First-principles data

According to r2SCAN, substitutional Sb on the Ni site in amorphous Zr61Ni39 (mean over sites) (remark: not checked against measurements; a learned potential made the glass; some hops differ from the host atom's; only 2 sites gave a value; sites were chosen for an easy hop of the host's atom) has a vacancy binding energy, E_b, with a neighbouring Ni vacancy (positive if attractive) of 0.11 eV.